r²SCAN+rVV10 run on a-SiO2 with 4.1 Si-CH3 groups/nm², etch step (*O)2Si(CH3)2 + HF(g) + H2O(g) → (*O)2SiF(CH3) + CH4(g) + H2O(g) (HF replacing CH3, with H2O as the proton's relay), at the Si that starts bonded to O at 1.64, O at 1.65, C at 1.84 and C at 1.85 Å, whose 1.85 Å bond breaks, 1.45 nm² cell (remark: one patch of a glass that a learned potential made; one site of one small amorphous model) finished: lower bound on the magnitude of the TS imaginary frequency = 946 cm⁻¹
r²SCAN+rVV10 run on hydroxylated monoclinic ZrO2(-111), with 2.3 terminal OH, 2.3 bridging OH and 2.3 H2O per nm², reaction O-H* + HfCl4 → O-HfCl3* + HCl (first ligand exchange), 1.33 nm² cell (remark: so low a frequency is only rough) finished: lower bound on the magnitude of the TS imaginary frequency = 64 cm⁻¹
r²SCAN+rVV10 run on hydroxylated α-Al2O3(0001) with 15.3 bridging OH/nm², reaction (O)2AlEt* + H2O → (O)2Al(OH)* + C2H6 (co-reactant's ligand exchange; following O-H* + AlEt3 → O-AlEt2* + C2H6 and then O-H* + O-AlEt2* → (O)2AlEt* + C2H6; the grafted Al is bonded to one Al, two O and one OH of the surface), 1.37 nm² cell (remark: the saddle covers only a later part of the step) finished: lower bound on ν_imag at the transition state = 698 cm⁻¹
r²SCAN+rVV10 run on β-Si3N4(0001) with 6.0 surface NH2 and 6.0 surface NH species per square nanometre, reaction N-Zr(NMe2)3* + NH3 → N-Zr(NH2)(NMe2)2* + HNMe2 (co-reactant's ligand exchange; following N-H* + Zr(NMe2)4 → N-Zr(NMe2)3* + HNMe2; the grafted Zr is bonded to one NH and one NH2 of the surface), 1.50 nm² cell (remark: the saddle covers only part of the step) finished: lower bound on ν_imag at the transition state = 791 cm⁻¹
r²SCAN+rVV10 run on native oxide of tungsten, modeled as amorphous WO3 with 4.1 OH per nm², reaction O-H* + Ru(PhEt)(Et-chd) → O-Ru(PhEt)(Et-chd·H)* (Ru(PhEt)(Et-chd) = (1-ethyl-1,4-cyclohexadiene)(ethylbenzene)ruthenium), 1.46 nm² cell (remark: one patch of a glass that a learned potential made) finished: lower bound on ν_imag of the transition state = 981 cm⁻¹
r²SCAN+rVV10 run on otherwise passivated Si(001)-(2×1):Cl surface, reaction PCl3(g) → PCl2* + Cl* (dissociative adsorption) at the two atoms of one dimer (bare Si and bare Si), 2.36 nm² cell (remark: so low a frequency is only rough) finished: lower bound on the magnitude of the TS imaginary frequency = 68 cm⁻¹
r²SCAN+rVV10 run on bare Mo(110), reaction C6H17N2Si* + H2O → SiMe2(NMe2)2 + OH* at a full inhibitor layer of bis(dimethylamino)dimethylsilane (bound by SiMe2(NMe2)2 → SiC6H17N2* + ½ H2; 2.0 per nm²), 1.54 nm² cell finished: lower bound on ν_imag of the transition state = 1115 cm⁻¹, zero-point energy correction to the transition-state energy relative to the separated reactants = -0.03 eV
r²SCAN+rVV10 run on fluorinated rutile GeO2(110), with 5.6 terminal F and 5.6 bridging F per nm², etch step *GeF2 + HCl(g) → *GeF2-Cl + H (on 1 O) (HCl splitting its H-Cl bond), at a site with one Ge that starts bonded to O at 1.84, O at 1.84, O at 1.86, O at 1.86, F at 1.92 and F at 1.92 Å, 1.07 nm² cell (remark: sensitive to the slab's thickness; so low a frequency is only rough) finished: lower bound on the magnitude of the TS imaginary frequency = 145 cm⁻¹